Sr₂La₂O₅ (No. 64) by DFT (r2SCAN) -> static εr 30.1
TiTa₅C₆ (131) surface (No. 12) by DFT (r2SCAN) -> surface energy σ 1.77 J/m2
InZr₄Te₈ (No. 166) by r2SCAN+rVV10 -> magnetic moment 0.00 μB per atom
β-Ba₃Y(BO₃)₃ (022̄1) surface by DFT (r2SCAN) (remark: perhaps lowered by a distortion) -> surface energy σ 0.86 J/m2